Crystal, Symmetry, Case, Theory, Remark, Result
a 4-atom Ir cluster on Ru(0001), -, "lowest form found, unreacted with the surface", PBEsol, "the same calculation in r2SCAN+rVV10 missed its lab check; a larger cell may hold a lower, longer shape", "per-atom dissociation energy of the supported cluster into isolated adatoms 0.50 eV; binding energy of one atom to the rest of the adsorbed cluster, relative to an isolated adatom (positive if bound) 0.81 eV; formation energy per atom with respect to bulk metal 1.00 eV; binding energy per atom relative to free atoms (positive = bound) 7.38 eV; fragmentation energy into adsorbed clusters of 2 and 2 atoms 1.05 eV"
gas-phase dissociation AlMe(NH2)2 → AlMe(NH2) + NH2, -, -, PBE0-D3(BJ)//ωB97X-D3(BJ), not checked against measurements, 0 K bond dissociation energy 4.40 eV
anatase-phase TiO2 with 4 F substituted for O and 1 Ti atom removed in a cell of 16 formula units, -, "most stable of the configurations tested, unstressed, C2 space group, axes in the ideal anatase setting with a ≤ b", PBEsol on r²SCAN+rVV10 geometries, not checked against measurements, mean Born effective charge Z*aa of F -1.80 e; mean Born effective charge Z*bb of F -1.80 e; mean cc component of the Born effective charge tensor of F -1.29 e
non-crystalline InGaZnO4, -, "O atom (neighbours In at 2.06 Å (which has 4 O), Zn at 2.16 Å (5 O), In at 2.21 Å (6 O), In at 2.24 Å (6 O)), defect-free quenched configuration #8", LAK ΔSCF on r²SCAN geometries, not checked against measurements; a learned potential made the glass, XPS chemical shift ΔEb of the O 1s level relative to its mean in the defect-free film -0.50 eV
W, Im-3m, "jump of one solute Ta atom into a neighboring W vacancy, 2.74 Å jump with fractional vector 0.5, 0.5, 0.5", PBEsol + a wind-force scattering model, the same calculation in r2SCAN missed its lab check; its sign is often wrong in transition metals, "K (= Z*w·ρ, j ∥ jump direction, negative along the electron flow) 67 μΩ-cm"
gas-phase reaction e + NbF5(AsH3) → NbF4(AsH3) + F⁺ + 2e, -, -, ωB97M-V//ωB97X-D3(BJ), not checked against measurements, 0 K thermochemical threshold energy 22.68 eV
"freestanding (010)-oriented HfO2 thin film 4 cation layers thick, cut from the ferroelectric orthorhombic Pca2_1 phase", -, "P ∥ c, 2 × (O → 2 F) per face, 26 Å² cell", r²SCAN+rVV10, not checked against measurements, parent-crystal ΔE vs. bulk monoclinic (P21/c) 44.8 meV per cation
gaseous CH3SiH2SiH3, -, -, ωB97X-D3(BJ), -, permanent dipole moment 0.92 D
substitutional Cl on the Ni site at the NiAl(110)/Ru(0001) coincidence interface, -, "area per solute 0.93 nm², surface cell ratio 8:15, relative rotation 30°, residual Ru strain -0.2% / -2.2%", r2SCAN, "this method missed its lab check; an idealized interface, with no sites tried inside the Ru; the conductor would break within itself first", "Rice-Wang change in work of separation per solute atom, solute on the Ru fracture surface (negative if embrittling) -3.17 eV; segregation-induced change in ideal work of fracture per unit area, solute ending up on the Ru fracture surface -0.55 J/m2"
alpha-Al2O3, -, "(N_O–C_O) defect complex, charge +1, spin 1, about C1 symmetry, nucleus: Al with 4 O at 1.75 to 2.18 Å, 1 N at 1.90 Å and 1 C at 2.02 Å, 2.02 Å from the atom with the most spin", HSE06, the ground state is unsure; the isotropic part lacks core polarization, ²⁷Al isotropic hyperfine coupling constant -20.9 MHz; axial part b of the aluminum-27 hyperfine interaction (A∥ = A_iso + 2b) 4.06 MHz
amorphous oxide with a metal composition of In:Ga:Zn = 1:3:2, -, "O atom (bonded to 2 Ga and 1 Zn; 2.69 Å from the defect) at an O vacancy (charge 0; the missing O was bonded to 1 In, 1 Ga and 1 Zn; nearest metals Zn at 1.7 Å, In at 2.0 Å, Ga at 2.6 Å, Zn at 3.2 Å and Ga at 3.6 Å)", HSE06 on r²SCAN geometries, "such values missed their lab check; a learned potential made the glass; the sign means little, as η is near 1", oxygen-17 quadrupolar coupling C_Q -6.12 MHz
3-layer stack of BN in Ab Ca Ac stacking, -, "site letters run upward through the stack, cations lowercase and anions uppercase", HSE06 on r²SCAN+rVV10 geometries, not checked against measurements, calculated band gap 5.7 eV
"Si(100)-(2×1), with one H on each dimer atom, after replacing 0.8 H per nm² by F", -, "reaction H(surface) + 1/2 F2(g) → F(surface) + 1/2 H2(g), 1.18 nm² cell", RPBE//r²SCAN+rVV10, r2SCAN+rVV10 missed its lab check on metals, mean differential reaction energy over the range from zero to this coverage -3.55 eV
NH2 adsorbed at the bare (100) facet of TiN, -, "molecular adsorption, coverage 0.86 nm⁻²", r²SCAN+rVV10, -, "E_def,surf 0.78 eV; deformation energy of the adsorbate 0.04 eV; ΔE_int of the deformed adsorbate and slab -3.78 eV; dispersion component of the adsorption energy from the nonlocal correlation functional -0.11 eV; ZPE change on adsorption 0.13 eV; highest harmonic wavenumber of the adsorbate 3610 cm^-1"
"Si(OH)3-H oxidation at the Si-H bond (oxidant: HO2⁻, solvent: water)", -, "1 M etchant, +3 explicit H2O, multi-step oxidation", ωB97M-V/C-PCM//B3LYP-D4, "this method missed its lab check; probably too high, as this functional overestimates saddles with a long O-O bond", "effective activation Gibbs energy at 25 °C (maximum rise above the lowest preceding minimum, reactants included) 62.7 kJ mol⁻¹; log10 of the pseudo-first-order Eyring rate constant per bond in s⁻¹ at 25 °C and 1 mol/L etchant 1.8"
α-cristobalite SiO2(101) surface with 4.9 single silanol groups per nm², -, "I atom (in H2HfI2N; bonded to Hf; one of 2 alike) of the adsorbed product of the step O-HfI3* + NH3 → O-HfI2(NH2)* + HI (earlier: HfI4 binds at O-H and loses I as HI), surface coverage 0.61 nm⁻²", PBEsol ΔSCF on r²SCAN+rVV10 geometries, not checked against measurements; the product may have lower forms, I 3d5/2 XPS chemical shift referenced to the I atom bonded to Hf in the free HfI4 molecule -0.97 eV